Calculated properties

When hexagonal wurtzite AlN with compensating cation and N vacancies at sublattice site fractions of 2.08% and 2.08% respectively (relaxed lattice, Al47N47 simulation cell, single ferroelectric domain) is calculated with r2SCAN+rVV10, the piezoelectric strain coefficient d33 is 6.1 pm/V, the piezoelectric strain coefficient d31 is -2.5 pm/V, the piezoelectric strain coefficient d15 is -2.7 pm/V and the effective d33,f of a film clamped by its substrate, along c is 4.60 pm/V. We ran HSE06 hybrid DFT on Be/Hf co-substituted wurtzite GaN with cation-site fractions of 12.5% Be and 12.5% Hf (fully relaxed, single Ga36Be6Hf6N48 SQS, single domain) (remark: the same calculation in r2SCAN+rVV10 missed its lab check) and found that its piezoelectric strain coefficient d33 is 9.2 pm/V, its piezoelectric strain coefficient d31 is -3.6 pm/V, its piezoelectric strain coefficient d15 is -2.2 pm/V and its effective d33,f of a film clamped by its substrate, along c is 6.21 pm/V. When Al,V-codoped polar orthorhombic HfO2 (Pca2₁) with 6.25% Al and 6.25% V on the cation sites (cell and ions relaxed to zero stress, single Hf28Al2V2O64 SQS cell, single-domain state, 1 along the long axis, 3 along P measured from the fluorite phase) is calculated with DFT (PBEsol) (remark: not checked against measurements; uncertain, as one strain is very soft), the piezoelectric strain coefficient d33 is -2.8 pm/V, the piezoelectric strain coefficient d31 is -8.7 pm/V, the piezoelectric strain coefficient d32 is -0.5 pm/V, the piezoelectric strain coefficient d15 is -15.0 pm/V and the piezoelectric strain coefficient d24 is 10.6 pm/V. When the polar Pca2₁ phase of Hf0.5Zr0.5O2 with 6.25 cat.% Ge (cell and ions relaxed to zero stress, single Hf15Zr15Ge2O64 SQS cell, single-domain state, 1 along the long axis, 3 along P measured from the fluorite phase) is calculated with r2SCAN+rVV10 (remark: not checked against measurements; uncertain, as one strain is very soft), the piezoelectric strain coefficient d33 is -2.3 pm/V, the piezoelectric strain coefficient d31 is -6.4 pm/V, the piezoelectric strain coefficient d32 is -2.0 pm/V, the piezoelectric strain coefficient d15 is -6.5 pm/V and the piezoelectric strain coefficient d24 is 10.1 pm/V. We ran r2SCAN meta-GGA on polar orthorhombic ZrO2 whose cation sites are 6.25% La and 6.25% Gd, with 3.12% of the O sites vacant to compensate (cell and ions relaxed to zero stress, single Zr28La2Gd2O62 SQS cell, single-domain state, 1 along the long axis, 3 along P measured from the fluorite phase) (remark: not checked against measurements; the polar phase is strongly distorted; uncertain, as one strain is very soft; functionals disagree widely) and found that its piezoelectric strain coefficient d33 is 0.6 pm/V. When Pca2₁ HfO2 with 6.25% Be on cation sites, compensated by vacancies on 3.12% of O sites (cell and ions relaxed to zero stress, single Hf30Be2O62 SQS cell, single-domain state, 1 along the long axis, 3 along P measured from the fluorite phase) is calculated with HSE06 hybrid DFT (remark: not checked against measurements), the piezoelectric strain coefficient d33 is -1.3 pm/V, the piezoelectric strain coefficient d31 is -4.5 pm/V, the piezoelectric strain coefficient d32 is -1.4 pm/V, the piezoelectric strain coefficient d15 is -1.6 pm/V, the piezoelectric strain coefficient d24 is 8.2 pm/V and the effective d33,f of a film clamped by its substrate, along c is -2.86 pm/V. When polar orthorhombic (Pca21) HfO2 with Sc on 18.8% of the cation sites and compensating vacancies on 4.69% of the O sites (stress-free, one quasi-random Hf26Sc6O61 cell, single domain, axis 1 the long one and 3 along the polarization as counted from fluorite) is calculated with r2SCAN+rVV10 (remark: not checked against measurements; the polar phase is strongly distorted; a more distorted form of the stress-free polar phase is lower; functionals disagree widely), the piezoelectric strain coefficient d33 is 1.8 pm/V and the effective d33,f of a film clamped by its substrate, along c is 1.85 pm/V. We ran r2SCAN+rVV10 on polar orthorhombic (Pca21) Hf0.5Zr0.5O2 with Ga on 9.38% of the cation sites and V on 9.38% of the cation sites (stress-free, one quasi-random Hf13Zr13Ga3V3O64 cell, single domain, axis 1 the long one and 3 along the polarization as counted from fluorite) (remark: not checked against measurements) and found that its piezoelectric strain coefficient d33 is -0.6 pm/V, its piezoelectric strain coefficient d31 is -13.7 pm/V, its piezoelectric strain coefficient d32 is -1.6 pm/V, its piezoelectric strain coefficient d15 is -14.7 pm/V, its piezoelectric strain coefficient d24 is 8.4 pm/V and its effective d33,f of a film clamped by its substrate, along c is -3.94 pm/V. We ran DFT (PBEsol) on wurtzite-phase Zn0.67Mg0.33O with an uncompensated oxygen vacancy concentration of 2.08% of O sites (fully relaxed, single Zn32Mg16O47 SQS, single domain) (remark: the same calculation in r2SCAN+rVV10 missed its lab check) and found that its piezoelectric strain coefficient d33 is 14.4 pm/V, its piezoelectric strain coefficient d31 is -6.7 pm/V, its piezoelectric strain coefficient d15 is -10.5 pm/V and its effective d33,f of a film clamped by its substrate, along c is 7.32 pm/V. When ferroelectric Pca21-phase Hf0.5Zr0.5O2 with uncompensated V_O (1.56% of O sites) (cell and ions relaxed to zero stress, single Hf16Zr16O63 SQS cell, single-domain state, 1 along the long axis, 3 along P measured from the fluorite phase) is calculated with r2SCAN meta-GGA (remark: not checked against measurements), the piezoelectric strain coefficient d33 is -2.4 pm/V, the piezoelectric strain coefficient d31 is -3.2 pm/V, the piezoelectric strain coefficient d32 is -2.2 pm/V, the piezoelectric strain coefficient d15 is -3.0 pm/V, the piezoelectric strain coefficient d24 is 7.4 pm/V and the effective d33,f of a film clamped by its substrate, along c is -4.04 pm/V. When wurtzite GaN with Ca on 12.5% of the cation sites and Zr on 12.5% of the cation sites (stress-free, one quasi-random Ga36Ca6Zr6N48 cell, single domain) is calculated with r2SCAN meta-GGA (remark: the same calculation in r2SCAN+rVV10 missed its lab check), the piezoelectric strain coefficient d33 is 8.7 pm/V, the piezoelectric strain coefficient d31 is -3.6 pm/V, the piezoelectric strain coefficient d15 is -3.5 pm/V and the effective d33,f of a film clamped by its substrate, along c is 5.57 pm/V. When polar orthorhombic (Pca2_1) HfO2, Al on 6.25% of cation sites, compensating O vacancies on 1.56% of O sites, uncompensated O vacancies on 1.56% of O sites (cell and ions relaxed to zero stress, single Hf30Al2O62 SQS cell, single-domain state, 1 along the long axis, 3 along P measured from the fluorite phase) is calculated with DFT-LDA (remark: not checked against measurements), the piezoelectric strain coefficient d33 is -2.2 pm/V, the piezoelectric strain coefficient d31 is -1.5 pm/V, the piezoelectric strain coefficient d32 is -1.6 pm/V, the piezoelectric strain coefficient d15 is -2.2 pm/V, the piezoelectric strain coefficient d24 is 10.6 pm/V and the effective d33,f of a film clamped by its substrate, along c is -3.19 pm/V. When polar orthorhombic (Pca21) Hf0.5Zr0.5O2 with Sr on 3.12% of the cation sites and compensating vacancies on 1.56% of the O sites (stress-free, one quasi-random Zr16Hf15SrO63 cell, single domain, axis 1 the long one and 3 along the polarization as counted from fluorite) is calculated with r2SCAN+rVV10 (remark: not checked against measurements), the piezoelectric strain coefficient d33 is -2.4 pm/V, the piezoelectric strain coefficient d31 is -2.0 pm/V, the piezoelectric strain coefficient d32 is -3.1 pm/V, the piezoelectric strain coefficient d15 is -2.7 pm/V, the piezoelectric strain coefficient d24 is 6.8 pm/V and the effective d33,f of a film clamped by its substrate, along c is -4.02 pm/V. We ran r2SCAN meta-GGA on polar orthorhombic Hf0.5Zr0.5O2 whose cation sites are 3.12% Al and 3.12% Sc, with 1.56% of the O sites vacant to compensate (cell and ions relaxed to zero stress, single Hf15Zr15AlScO63 SQS cell, single-domain state, 1 along the long axis, 3 along P measured from the fluorite phase) (remark: not checked against measurements) and found that its piezoelectric strain coefficient d33 is -1.7 pm/V, its piezoelectric strain coefficient d31 is -4.9 pm/V, its piezoelectric strain coefficient d32 is -2.0 pm/V, its piezoelectric strain coefficient d15 is -3.9 pm/V, its piezoelectric strain coefficient d24 is 8.5 pm/V and its effective d33,f of a film clamped by its substrate, along c is -3.51 pm/V. We ran DFT (PBEsol) on polar orthorhombic (Pca21) ZrO2 with Sc on 3.12% of the cation sites and Cl on 1.56% of the anion sites (cell and ions relaxed to zero stress, single Zr31ScO63Cl SQS cell, single-domain state, 1 along the long axis, 3 along P measured from the fluorite phase) (remark: not checked against measurements) and found that its piezoelectric strain coefficient d33 is -2.8 pm/V, its piezoelectric strain coefficient d31 is -2.6 pm/V, its piezoelectric strain coefficient d32 is -3.2 pm/V, its piezoelectric strain coefficient d15 is -3.6 pm/V, its piezoelectric strain coefficient d24 is 9.6 pm/V and its effective d33,f of a film clamped by its substrate, along c is -4.71 pm/V. We ran DFT (PBEsol) on polar orthorhombic Hf0.5Zr0.5O2 whose cation sites are 12.5% Gd and 6.25% Ti, with 3.12% of the O sites vacant to compensate (cell and ions relaxed to zero stress, single Hf13Zr13Gd4Ti2O62 SQS cell, single-domain state, 1 along the long axis, 3 along P measured from the fluorite phase) (remark: not checked against measurements; the polar phase is strongly distorted) and found that its piezoelectric strain coefficient d33 is -1.3 pm/V, its piezoelectric strain coefficient d31 is -0.8 pm/V, its piezoelectric strain coefficient d32 is -0.8 pm/V, its piezoelectric strain coefficient d15 is 0.8 pm/V, its piezoelectric strain coefficient d24 is 10.7 pm/V and its effective d33,f of a film clamped by its substrate, along c is -1.81 pm/V.